Calculated properties

Task: estimate the HSE06-D3(BJ) on r2SCAN+rVV10 geometries result for one Se atom on a free-standing h-BN sheet, one layer thick, with a 21.8° tilt boundary of pentagonal and heptagonal rings containing N–N bonds (the relaxed defect's two sides differ, and one is called the upper, at the transition state for passing through) (remark: bonds of the sheet break open; the gap may be that of the cell's other boundary).
Answer: computed Γ-point band gap (96-atom sheet supercell) 3.31 eV

Q: What does HSE06-D3(BJ) on r2SCAN+rVV10 geometries give for one He atom on defective freestanding ML 1H-MoSe₂ (single Se vacancy in the top plane) (in its physisorption well on the upper side)?
A: The computed Γ-point band gap (80-atom sheet supercell) is 1.59 eV.

Task: estimate the HSE06-D3(BJ) on r2SCAN+rVV10 geometries result for one C atom on suspended 1H-WSe₂ monolayer with a closest-spaced top–bottom pair of Se vacancies (at the transition state for passing through) (remark: bonds of the sheet break open).
Answer: computed Γ-point band gap (79-atom sheet supercell) 1.56 eV

Task: estimate the HSE06-D3(BJ) on r2SCAN+rVV10 geometries result for one Ne atom on free-standing monolayer 1H-MoS2 with two neighbouring S vacancies in the upper face (in its physisorption well on the upper side).
Answer: computed Γ-point band gap (79-atom sheet supercell) 1.47 eV

Q: What does r2SCAN+rVV10 give for one Br atom on free-standing monolayer h-BN with a single B vacancy whose 3 rim atoms are replaced by O (where it lands)?
A: The computed Γ-point band gap (71-atom sheet supercell) is 0.97 eV.

Q: What does HSE06-D3(BJ) on r2SCAN+rVV10 geometries give for one O atom on defective freestanding ML 1H-MoS₂ (single S vacancy in the top plane) (where it lands from below)?
A: The computed Γ-point band gap (80-atom sheet supercell) is 1.70 eV.